[r²SCAN+rVV10//rev-vdW-DF2] CH3 adsorbed on Al-terminated θ-CuAl2(001) precovered with 2.2 acac per nm², 1.83 nm² cell, acac: acetylacetonate (remark: the same calculation in rev-vdW-DF2 missed its lab check on clean surfaces; the surface itself rearranges; the layer rearranges into a higher form than its reference, and a lower one may exist; the layer has a lower arrangement that the search missed): adsorbate binding energy (negative = attractive) = -2.14 eV
[binary-encounter-Bethe (BEB) theory on Hartree-Fock orbitals with an ωB97M-V threshold] gaseous SiF(OMe), name: fluoro(methoxo)silicon (remark: not checked against measurements): total electron ionization (EI) cross-section maximum = 7.70 Å², peak position of the electron-impact ionization cross section = 86 eV
[r²SCAN] Sn atom dissolved interstitially in amorphous Si3N4, charge state q = +4, lowest-energy site per supercell, averaged over supercells (remark: this method missed its lab check; a learned potential made the glass; charge or spin leaves the guest in some cells; an electronic state is unsure; the guest binds to a flaw of the glass in some cells): minimum interatomic distance to Sn = 2.07 Å
[transition-state theory on r²SCAN+rVV10] β-Si3N4(0001) with 6.0 surface NH2 and 6.0 surface NH species per square nanometre, reaction N-H* + Si(nPr)(OMe)3 → N-Si(nPr)(OMe)2* + MeOH (first ligand exchange), surface cell area 1.50 nm² (remark: this method missed its lab check on barriers; a higher saddle may lie on the way): log10 of the rate coefficient in s⁻¹ for crossing the barrier out of the adsorbed state at 100 °C = -1.9, log10 of the rate coefficient in s⁻¹ for crossing the barrier out of the adsorbed state at 200 °C = 1.0, log10 of the rate coefficient in s⁻¹ for crossing the barrier out of the adsorbed state at 300 °C = 2.8, log10 of the rate coefficient in s⁻¹ for crossing the barrier out of the adsorbed state at 400 °C = 4.2
[r²SCAN] elemental silicon (Si) (Fd-3m), substitutional N on the Si site at the 90° Shockley partial dislocation, Burgers vector 1/6⟨112⟩, line along ⟨110⟩, glide plane (111), core structure: glide set, with the double-period reconstruction, one defect per 15.4 Å of line: nearest-neighbor distance of N at the dislocation core, charge state 0 = 1.8 Å, Loewdin partial charge of the nitrogen atom at the dislocation core, for overall defect charge 0 = -0.88 e, Hirshfeld magnetic moment of N at the dislocation core in charge state 0 = 0.05 Bohr magnetons, distance from the dislocation core center to the most stable site, q = 0 = 4.1 Å, percentage excess in Voronoi volume, in the pristine core, at its preferred site in charge state 0 = -5.0 %
[scalar-relativistic LDA] isolated Ta⁰–W⁰ atom pair, energies in the center-of-mass system, classical scattering by the repulsive branch of the lowest state identified (remark: not checked against measurements): diffusion cross section at 100 eV = 4.84 Å², diffusion cross section at 300 eV = 3.38 Å², diffusion cross section at 1000 eV = 2.09 Å², diffusion cross section at 3000 eV = 1.25 Å²
[PBEsol ΔSCF on r²SCAN geometries] zinc-blende GaAs (F-43m), N on As's site, charge 0, atom: As with 4 Ga at 2.45 to 2.50 Å, 3.9 Å from the defect (remark: such values missed their lab check; one k-point can split like atoms by about 0.3 eV): binding-energy shift of the As 3d photoemission peak from its position in the defect-free material = -0.02 eV
[r²SCAN ΔSCF on r²SCAN+rVV10 geometries] dehydrated amorphous SiO2 with strained, exposed Si sites and 1.4 free OH/nm², surface Si atom (bonded to 3 O, and to O of the adsorbate; 1.0 Å below the adsorbate-free surface's top heavy atom) beside adsorbed atomic O, coverage = 0.69/nm2 (remark: its lab check passed, but had no case like this; one small patch, and a learned potential made the glass; the surface is metastable, as it has a lower form; a bond of the surface opens): Si 2p3/2 core-level binding energy (CLBE, from the surface's pre-adsorption vacuum level, aligned to one measured peak) = 109.01 eV, Si 2p3/2 chemical shift referenced to the substrate's own Si 2p3/2 line = 0.20 eV, initial-state Si 2p3/2 chemical shift referenced to the substrate signal = 0.12 eV, final-state relaxation term in BE(Si 2p3/2) − BE(substrate Si 2p3/2) = 0.08 eV